First-principles data

Zn<sub>4</sub>MnTe<sub>4</sub>Se (#82) | r2SCAN+rVV10 | phonon free energy at 50 K: 24 meV atom⁻¹ | phonon free energy at 100 K: 18 meV atom⁻¹ | phonon free energy at 200 K: -7 meV atom⁻¹ | phonon free energy at 298 K: -44 meV atom⁻¹ | phonon free energy at 600 K: -199 meV atom⁻¹ | phonon free energy at 1000 K: -464 meV atom⁻¹